an intermediate of the gas-phase ligand exchange RuCl4 + BH3 → RuHCl3 + BH2Cl, singlet, with both the old and the new bonds | PBE0-D3(BJ)//ωB97X-D3(BJ) (remark: not checked against measurements; a ground state's spin is unsure) | relative enthalpy at 298 K (vs. separated reactants) -110.6 kJ/mol
ligand-transfer intermediate in the gas-phase reaction WF6 + AlH(CH3)2 → WHF5 + Al(CH3)2F, singlet state, after bond formation but before bond cleavage | ωB97M-V//ωB97X-D3(BJ) (remark: not checked against measurements) | relative enthalpy at 298 K (vs. separated reactants) -88.6 kJ/mol